Relaxed structures from a DFT study of SiH3SiH2 adsorbed on Mo(110) precovered with 2.3 acac per nm²

They can include metastable forms and reference structures, such as a clean host or a free molecule. Learned potentials proposed many of the starting structures, and made any amorphous part.

A slab (C20H33Mo100O8Si2), relaxed in rev-vdW-DF2 with the first 50 atoms held:
163
Lattice="13.6343 0 0 -4.5448 12.8545 0 0 0 25" pbc="T T F"
Mo 0 0 6
Mo 2.727 0 6
Mo 5.454 0 6
Mo 8.181 0 6
Mo 10.907 0 6
Mo -0.909 2.571 6
Mo 1.818 2.571 6
Mo 4.545 2.571 6
Mo 7.272 2.571 6
Mo 9.998 2.571 6
Mo -1.818 5.142 6
Mo 0.909 5.142 6
Mo 3.636 5.142 6
Mo 6.363 5.142 6
Mo 9.089 5.142 6
Mo -2.727 7.713 6
Mo 0 7.713 6
Mo 2.727 7.713 6
Mo 5.454 7.713 6
Mo 8.181 7.713 6
Mo -3.636 10.284 6
Mo -0.909 10.284 6
Mo 1.818 10.284 6
Mo 4.545 10.284 6
Mo 7.272 10.284 6
Mo 0.909 1.286 8.226
Mo 3.636 1.286 8.226
Mo 6.363 1.286 8.226
Mo 9.089 1.286 8.226
Mo 11.816 1.286 8.226
Mo 0 3.856 8.226
Mo 2.727 3.856 8.226
Mo 5.454 3.856 8.226
Mo 8.181 3.856 8.226
Mo 10.907 3.856 8.226
Mo -0.909 6.427 8.226
Mo 1.818 6.427 8.226
Mo 4.545 6.427 8.226
Mo 7.272 6.427 8.226
Mo 9.999 6.427 8.226
Mo -1.818 8.998 8.226
Mo 0.909 8.998 8.226
Mo 3.636 8.998 8.226
Mo 6.363 8.998 8.226
Mo 9.089 8.998 8.226
Mo -2.727 11.569 8.226
Mo 0 11.569 8.226
Mo 2.727 11.569 8.226
Mo 5.454 11.569 8.226
Mo 8.181 11.569 8.226
Mo 2.711 0.023 10.432
Mo 10.927 0.003 10.446
Mo 1.818 2.558 10.411
Mo 10.006 2.594 10.445
Mo 0.911 5.123 10.408
Mo 3.634 5.122 10.437
Mo 9.078 5.16 10.402
Mo 5.449 7.707 10.389
Mo 10.885 7.73 10.447
Mo -0.905 10.303 10.431
Mo 0.897 12.845 10.445
Mo 8.206 0.004 10.454
Mo 13.627 0.001 10.458
Mo 4.559 2.555 10.513
Mo 7.248 2.579 10.506
Mo 12.728 2.552 10.488
Mo -1.803 5.131 10.476
Mo 6.358 5.155 10.456
Mo -0.004 7.686 10.469
Mo 2.732 7.712 10.462
Mo 8.179 7.718 10.46
Mo -3.63 10.295 10.46
Mo 1.83 10.274 10.454
Mo 4.544 10.283 10.497
Mo 7.271 10.297 10.462
Mo -0.032 11.542 12.537
Mo 6.385 1.166 12.627
Mo 8.162 3.839 12.626
Mo 2.673 3.862 12.551
Mo 10.857 3.901 12.588
Mo -0.887 6.408 12.62
Mo 10.024 6.359 12.641
Mo 4.615 6.457 12.595
Mo 7.295 6.501 12.602
Mo 0.85 8.984 12.629
Mo 6.317 9.005 12.595
Mo -2.681 11.521 12.597
Mo 2.654 11.525 12.619
Mo 1.048 1.243 12.668
Mo 9.083 1.241 12.662
Mo 3.647 1.319 12.682
Mo 11.755 1.358 12.684
Mo 0.031 3.848 12.694
Mo 1.796 6.426 12.656
Mo -1.773 8.957 12.676
Mo 3.649 9.016 12.664
Mo 8.993 9.089 12.723
Mo 8.194 11.565 12.68
Mo 5.469 11.689 12.749
Mo 5.425 3.933 12.903
O 13.037 0.443 14.078
O 5.166 1.977 14.128
O 11.898 2.912 14.141
O 8.844 7.432 14.1
O -3.149 9.841 14.138
O 7.785 1.219 14.293
O 3.045 10.376 14.279
O 6.893 11.294 14.321
Si 3.388 5.312 14.435
H 4.544 6.585 14.424
H 0.791 9.097 14.524
C 5.252 9.654 14.548
C 8.146 2.543 14.592
C -2.405 7.59 14.62
C 4.348 10.866 14.591
C 6.991 3.487 14.671
C 9.959 6.836 14.747
C 6.677 9.941 14.659
C 0.501 0.995 14.755
C -0.55 3.39 14.758
Si 1.446 7.621 14.836
C -2.193 9.028 14.786
C 0.521 2.427 14.852
C 5.597 3.062 14.902
H -1.592 7.045 15.129
H 4.89 8.799 15.147
H 7.206 4.35 15.313
H 1.386 2.803 15.407
H -3.327 11.944 15.447
H 9.955 1.883 15.574
H -1.491 5.107 15.611
C 9.127 2.586 15.745
H 2.573 8.078 15.728
H 8.535 9.667 15.746
H -1.143 10.657 15.721
C 1.111 0.122 15.81
H 9.555 3.588 15.859
C -0.783 4.324 15.905
H 3.326 5.332 15.939
H 0.418 7.173 15.85
C 7.458 9.476 15.86
C 4.328 11.624 15.902
H 3.576 12.423 15.871
H 8.655 5.648 15.972
H 7.309 8.4 16.02
C -1.545 9.663 15.975
H 2.109 0.497 16.082
C 9.582 6.231 16.066
H 5.31 12.072 16.11
H 3.897 2.955 16.214
H 0.16 4.805 16.199
C 4.986 3.098 16.268
H -0.721 9.04 16.343
H 10.37 5.578 16.46
H 0.479 0.106 16.718
H 8.618 2.303 16.686
H 4.072 10.924 16.721
H -1.192 3.785 16.781
H 5.194 4.05 16.773
H 9.406 7.03 16.811
H -2.281 9.777 16.794
H 7.103 10.018 16.757
H 5.418 2.28 16.874

A slab (C20H33Mo100O8Si2), relaxed in rev-vdW-DF2 with the first 50 atoms held:
163
Lattice="13.6343 0 0 -4.5448 12.8545 0 0 0 25" pbc="T T F"
Mo 0 0 6
Mo 2.727 0 6
Mo 5.454 0 6
Mo 8.181 0 6
Mo 10.907 0 6
Mo -0.909 2.571 6
Mo 1.818 2.571 6
Mo 4.545 2.571 6
Mo 7.272 2.571 6
Mo 9.998 2.571 6
Mo -1.818 5.142 6
Mo 0.909 5.142 6
Mo 3.636 5.142 6
Mo 6.363 5.142 6
Mo 9.089 5.142 6
Mo -2.727 7.713 6
Mo 0 7.713 6
Mo 2.727 7.713 6
Mo 5.454 7.713 6
Mo 8.181 7.713 6
Mo -3.636 10.284 6
Mo -0.909 10.284 6
Mo 1.818 10.284 6
Mo 4.545 10.284 6
Mo 7.272 10.284 6
Mo 0.909 1.286 8.226
Mo 3.636 1.286 8.226
Mo 6.363 1.286 8.226
Mo 9.089 1.286 8.226
Mo 11.816 1.286 8.226
Mo 0 3.856 8.226
Mo 2.727 3.856 8.226
Mo 5.454 3.856 8.226
Mo 8.181 3.856 8.226
Mo 10.907 3.856 8.226
Mo -0.909 6.427 8.226
Mo 1.818 6.427 8.226
Mo 4.545 6.427 8.226
Mo 7.272 6.427 8.226
Mo 9.999 6.427 8.226
Mo -1.818 8.998 8.226
Mo 0.909 8.998 8.226
Mo 3.636 8.998 8.226
Mo 6.363 8.998 8.226
Mo 9.089 8.998 8.226
Mo -2.727 11.569 8.226
Mo 0 11.569 8.226
Mo 2.727 11.569 8.226
Mo 5.454 11.569 8.226
Mo 8.181 11.569 8.226
Mo 4.541 2.552 10.398
Mo 7.284 2.583 10.449
Mo 9.088 5.13 10.442
Mo -1.816 5.164 10.445
Mo -2.726 7.713 10.445
Mo 0.016 7.715 10.434
Mo 2.729 7.683 10.43
Mo 5.461 7.707 10.424
Mo -0.914 10.297 10.386
Mo 9.995 10.259 10.447
Mo 6.359 12.844 10.406
Mo -0.002 0.007 10.462
Mo 5.463 0.005 10.467
Mo -0.896 2.579 10.478
Mo 1.823 2.551 10.472
Mo 10.019 2.556 10.475
Mo 0.934 5.13 10.473
Mo 3.653 5.132 10.497
Mo 6.357 5.159 10.477
Mo 8.191 7.696 10.477
Mo 1.812 10.269 10.462
Mo 4.54 10.269 10.478
Mo 7.297 10.268 10.477
Mo -1.828 12.845 10.489
Mo 3.633 12.833 10.458
Mo -1.774 8.99 12.539
Mo 6.34 1.333 12.589
Mo 9.189 1.318 12.606
Mo -0.004 3.892 12.621
Mo 8.174 3.869 12.578
Mo 10.986 3.913 12.638
Mo -0.812 6.375 12.648
Mo 1.86 6.517 12.644
Mo 4.58 6.521 12.65
Mo 0.951 8.929 12.566
Mo 3.713 9.047 12.617
Mo -2.637 11.588 12.61
Mo 5.529 11.601 12.632
Mo 8.197 11.554 12.575
Mo 11.834 1.227 12.704
Mo 3.68 1.321 12.667
Mo 0.88 1.351 12.711
Mo 5.504 3.76 12.668
Mo 2.861 3.891 12.68
Mo 7.284 6.309 12.684
Mo 9.966 6.466 12.652
Mo 6.44 8.972 12.651
Mo 9.168 9.071 12.745
Mo 0.049 11.5 12.681
Mo 2.73 11.664 12.702
O 2.238 0.28 14.069
O 9.459 2.948 14.058
O 4.07 10.568 14.075
O 6.834 0.107 14.332
O 0.436 2.643 14.344
O 5.867 6.071 14.305
O 3.145 6.253 14.259
O 8.681 10.338 14.368
C 10.364 1.928 14.545
C 11.704 2.551 14.48
H -0.917 6.291 14.494
H 10.155 6.381 14.511
Si -2.186 7.49 14.502
C 4.988 9.557 14.544
C 6.314 10.19 14.462
C -1.386 12.12 14.545
C -0.07 12.776 14.469
C 7.592 9.492 14.646
H 4.469 1.024 14.733
C 12.97 1.834 14.672
H 11.733 3.651 14.749
C 5.703 4.72 14.688
C 3.057 4.903 14.686
H 6.328 11.296 14.708
C 1.22 12.106 14.655
C 4.34 4.202 14.767
H 4.284 3.281 15.357
H 7.716 4.554 15.467
H 8.791 0.873 15.596
H 1.115 5.147 15.599
H 3.423 8.512 15.604
H -2.93 11.027 15.6
H 8.834 8.125 15.74
H 0.605 0.543 15.825
C 9.81 1.247 15.775
C 6.686 4.289 15.753
C 2.105 4.736 15.847
C 7.839 8.584 15.824
C 4.472 8.811 15.751
H 2.527 10.88 15.841
C -1.903 11.39 15.76
H 12.52 0.129 15.94
C 13.229 0.965 15.88
H 6.645 3.202 15.911
H 7.103 7.771 15.866
H 5.044 7.887 15.9
H 0.822 10.389 15.919
C 1.497 11.253 15.871
H -1.272 10.516 15.964
H 10.439 0.392 16.06
H 1.98 3.674 16.096
H 9.785 1.957 16.622
H -1.887 12.05 16.648
H 6.453 4.795 16.71
H 2.498 5.27 16.733
H 4.548 9.438 16.658
H -0.487 1.565 16.805
Si -1.969 7.611 16.84
H 7.8 9.157 16.769
H 1.366 11.851 16.792
H -0.568 8.054 17.13
H -2.187 6.283 17.499
H -2.902 8.598 17.463

A slab (C20H33Mo100O8Si2), relaxed in rev-vdW-DF2 with the first 50 atoms held:
163
Lattice="13.6343 0 0 -4.5448 12.8545 0 0 0 25" pbc="T T F"
Mo 0 0 6
Mo 2.727 0 6
Mo 5.454 0 6
Mo 8.181 0 6
Mo 10.907 0 6
Mo -0.909 2.571 6
Mo 1.818 2.571 6
Mo 4.545 2.571 6
Mo 7.272 2.571 6
Mo 9.998 2.571 6
Mo -1.818 5.142 6
Mo 0.909 5.142 6
Mo 3.636 5.142 6
Mo 6.363 5.142 6
Mo 9.089 5.142 6
Mo -2.727 7.713 6
Mo 0 7.713 6
Mo 2.727 7.713 6
Mo 5.454 7.713 6
Mo 8.181 7.713 6
Mo -3.636 10.284 6
Mo -0.909 10.284 6
Mo 1.818 10.284 6
Mo 4.545 10.284 6
Mo 7.272 10.284 6
Mo 0.909 1.286 8.226
Mo 3.636 1.286 8.226
Mo 6.363 1.286 8.226
Mo 9.089 1.286 8.226
Mo 11.816 1.286 8.226
Mo 0 3.856 8.226
Mo 2.727 3.856 8.226
Mo 5.454 3.856 8.226
Mo 8.181 3.856 8.226
Mo 10.907 3.856 8.226
Mo -0.909 6.427 8.226
Mo 1.818 6.427 8.226
Mo 4.545 6.427 8.226
Mo 7.272 6.427 8.226
Mo 9.999 6.427 8.226
Mo -1.818 8.998 8.226
Mo 0.909 8.998 8.226
Mo 3.636 8.998 8.226
Mo 6.363 8.998 8.226
Mo 9.089 8.998 8.226
Mo -2.727 11.569 8.226
Mo 0 11.569 8.226
Mo 2.727 11.569 8.226
Mo 5.454 11.569 8.226
Mo 8.181 11.569 8.226
Mo 2.71 0.017 10.424
Mo 8.209 0.003 10.449
Mo 1.815 2.564 10.398
Mo 0.904 5.12 10.409
Mo 3.638 5.133 10.435
Mo 6.356 5.148 10.442
Mo 9.076 5.161 10.398
Mo 5.454 7.73 10.431
Mo 10.885 7.725 10.439
Mo -0.907 10.298 10.433
Mo 1.828 10.258 10.449
Mo 7.28 10.303 10.44
Mo 0.895 12.844 10.439
Mo 6.367 12.849 10.426
Mo 13.619 0.007 10.497
Mo 4.558 2.556 10.509
Mo 7.244 2.577 10.503
Mo 10.011 2.596 10.453
Mo 12.724 2.551 10.49
Mo -1.8 5.131 10.488
Mo -0.001 7.685 10.474
Mo 2.735 7.714 10.465
Mo 8.166 7.72 10.457
Mo -3.633 10.293 10.462
Mo 4.55 10.264 10.497
Mo 2.659 3.857 12.54
Mo -0.06 11.555 12.535
Mo 6.396 1.161 12.642
Mo 9.085 1.242 12.616
Mo 8.162 3.863 12.629
Mo 10.857 3.904 12.591
Mo -0.899 6.41 12.622
Mo 4.608 6.442 12.566
Mo 10.017 6.371 12.648
Mo 7.297 6.455 12.585
Mo 0.875 8.97 12.62
Mo 2.621 11.52 12.588
Mo -2.68 11.555 12.636
Mo 5.461 11.593 12.647
Mo 8.206 11.68 12.638
Mo 1.058 1.245 12.662
Mo 3.631 1.33 12.687
Mo 11.703 1.281 12.721
Mo 0.028 3.806 12.726
Mo 1.783 6.404 12.664
Mo -1.781 8.961 12.659
Mo 6.335 9.022 12.663
Mo 8.977 9.102 12.654
Mo 3.678 9.069 12.757
Mo 5.416 3.917 12.88
O 5.171 1.959 14.136
O 11.828 2.859 14.13
O 8.798 7.466 14.087
O -3.18 9.857 14.095
O 12.596 0.217 14.341
O 7.836 1.305 14.278
Si 3.373 5.323 14.429
H 4.605 6.488 14.416
O 5.251 8.954 14.439
O 2.916 10.341 14.401
H 0.726 9.054 14.515
C 8.143 2.64 14.594
C -2.449 7.605 14.61
C 0.218 0.741 14.712
C 6.953 3.529 14.679
C 9.906 6.872 14.748
C 5.867 10.167 14.698
C 0.388 2.175 14.808
C -0.588 3.255 14.752
Si 1.398 7.589 14.842
C -2.226 9.045 14.758
C 5.57 3.066 14.896
C 5.035 11.337 14.931
C 3.628 11.271 15.022
H -1.647 7.054 15.131
H 7.134 4.409 15.308
H 1.292 2.457 15.358
H 7.7 9.211 15.382
H -3.621 11.697 15.489
H 5.515 12.149 15.486
H 9.948 1.996 15.583
H -1.429 4.987 15.693
C 7.035 10.04 15.66
H -1.188 10.678 15.696
H 7.614 10.973 15.693
H 1.893 12.384 15.671
C 9.118 2.698 15.75
H 0.344 7.13 15.828
H 2.501 8.043 15.764
C -3.638 12.759 15.767
H 1.943 0.239 15.919
H 9.549 3.699 15.859
C -0.768 4.147 15.946
H 3.313 5.308 15.93
H 8.613 5.69 15.996
C -1.589 9.684 15.951
C 9.53 6.29 16.076
C 2.86 12.035 16.06
H 3.859 2.931 16.195
C 4.945 3.093 16.258
H 0.203 4.561 16.254
H -0.768 9.06 16.325
H 7.976 0.027 16.452
H 10.334 5.662 16.484
H 8.609 2.429 16.696
H 6.635 9.837 16.672
H -4.182 12.853 16.727
H -1.203 3.594 16.801
H 5.132 4.048 16.767
H 9.339 7.104 16.802
H -2.331 9.8 16.764
H 5.386 2.283 16.867
H 2.66 11.324 16.882

A slab (C20H33Mo100O8Si2), relaxed in rev-vdW-DF2 with the first 50 atoms held:
163
Lattice="13.6343 0 0 -4.5448 12.8545 0 0 0 25" pbc="T T F"
Mo 0 0 6
Mo 2.727 0 6
Mo 5.454 0 6
Mo 8.181 0 6
Mo 10.907 0 6
Mo -0.909 2.571 6
Mo 1.818 2.571 6
Mo 4.545 2.571 6
Mo 7.272 2.571 6
Mo 9.998 2.571 6
Mo -1.818 5.142 6
Mo 0.909 5.142 6
Mo 3.636 5.142 6
Mo 6.363 5.142 6
Mo 9.089 5.142 6
Mo -2.727 7.713 6
Mo 0 7.713 6
Mo 2.727 7.713 6
Mo 5.454 7.713 6
Mo 8.181 7.713 6
Mo -3.636 10.284 6
Mo -0.909 10.284 6
Mo 1.818 10.284 6
Mo 4.545 10.284 6
Mo 7.272 10.284 6
Mo 0.909 1.286 8.226
Mo 3.636 1.286 8.226
Mo 6.363 1.286 8.226
Mo 9.089 1.286 8.226
Mo 11.816 1.286 8.226
Mo 0 3.856 8.226
Mo 2.727 3.856 8.226
Mo 5.454 3.856 8.226
Mo 8.181 3.856 8.226
Mo 10.907 3.856 8.226
Mo -0.909 6.427 8.226
Mo 1.818 6.427 8.226
Mo 4.545 6.427 8.226
Mo 7.272 6.427 8.226
Mo 9.999 6.427 8.226
Mo -1.818 8.998 8.226
Mo 0.909 8.998 8.226
Mo 3.636 8.998 8.226
Mo 6.363 8.998 8.226
Mo 9.089 8.998 8.226
Mo -2.727 11.569 8.226
Mo 0 11.569 8.226
Mo 2.727 11.569 8.226
Mo 5.454 11.569 8.226
Mo 8.181 11.569 8.226
Mo 0.014 0.022 10.45
Mo 4.545 2.54 10.425
Mo 7.269 2.564 10.393
Mo 9.985 2.586 10.429
Mo 0.91 5.163 10.395
Mo -0.002 7.716 10.432
Mo 2.738 7.72 10.416
Mo 5.454 7.679 10.429
Mo 8.187 7.69 10.422
Mo 1.818 10.279 10.428
Mo 4.576 10.313 10.426
Mo 2.714 0.02 10.457
Mo 8.173 -0.001 10.485
Mo 10.906 0.01 10.452
Mo -0.897 2.568 10.471
Mo 1.813 2.597 10.471
Mo 3.64 5.12 10.465
Mo 6.371 5.134 10.492
Mo -1.809 5.154 10.473
Mo 9.085 5.154 10.509
Mo -2.722 7.707 10.483
Mo -3.626 10.279 10.476
Mo -0.913 10.284 10.47
Mo 7.279 10.282 10.468
Mo 0.912 12.829 10.5
Mo 3.656 8.961 12.512
Mo 11.816 1.3 12.602
Mo 3.603 1.354 12.575
Mo 10.891 3.733 12.578
Mo 2.753 3.85 12.597
Mo -0.925 6.418 12.633
Mo 1.886 6.389 12.591
Mo 7.276 6.5 12.646
Mo 0.841 8.983 12.595
Mo 6.438 9.026 12.604
Mo -2.717 11.627 12.617
Mo 8.225 11.578 12.617
Mo 0.029 11.662 12.642
Mo 0.863 1.252 12.72
Mo 6.35 1.342 12.668
Mo 9.041 1.251 12.673
Mo 8.16 3.776 12.683
Mo 0.03 3.914 12.677
Mo 5.463 3.862 12.676
Mo 9.981 6.288 12.739
Mo 4.587 6.492 12.657
Mo 9.148 8.939 12.66
Mo -1.761 9.072 12.683
Mo 2.733 11.444 12.673
Mo 5.367 11.55 12.666
O 6.809 10.637 14.023
O 11.509 5.909 14.279
O 8.489 6.044 14.309
O 5.827 6.395 14.312
O -2.249 10.309 14.32
O 4.11 11.544 14.345
O 1.43 11.939 14.26
O 13.11 1.383 14.352
C -1.21 3.676 14.483
H 1.903 6.503 14.476
Si 2.359 8.105 14.465
H 0.814 8.854 14.463
C 7.681 9.591 14.528
C 9.023 10.205 14.456
C 5.628 5.038 14.626
C -1.007 5.127 14.638
C -3.345 9.485 14.634
C 8.847 0.042 14.653
C 6.216 0.408 14.678
C 7.622 0.868 14.668
C -0.132 2.693 14.67
H 11.373 3.275 14.653
C 6.862 4.226 14.652
C 8.258 4.714 14.715
H 9.059 11.302 14.725
H 7.747 1.757 15.292
H 6.742 3.336 15.275
H 4.273 0.622 15.591
H 3.724 5.384 15.583
H 6.07 8.644 15.606
H 6.209 12.557 15.621
H 1.5 1.816 15.734
H -0.258 6.815 15.746
H -2.09 8.142 15.74
C 9.814 0.24 15.803
C 5.333 0.789 15.842
C 0.849 2.699 15.823
H 1.496 3.583 15.82
H 10.103 4.651 15.835
C 4.669 4.857 15.784
C 10.55 8.6 15.826
C 7.125 8.916 15.756
H 10.053 1.306 15.934
H 4.436 3.793 15.935
C -0.347 5.726 15.86
H 9.814 7.788 15.893
C 9.05 4.362 15.951
H 0.657 5.327 16.028
H 7.673 7.987 15.959
H 5.462 1.843 16.12
H 8.997 3.288 16.176
H 7.202 9.586 16.632
H 5.583 0.166 16.721
H 5.106 5.263 16.716
H 4.822 12.715 16.741
H 0.321 2.647 16.794
H 8.644 4.913 16.821
H -0.961 5.518 16.756
Si 2.741 8.441 16.756
H -3.118 9.196 16.756
H 2.726 9.915 17.003
H 4.079 7.899 17.146
H 1.71 7.796 17.633
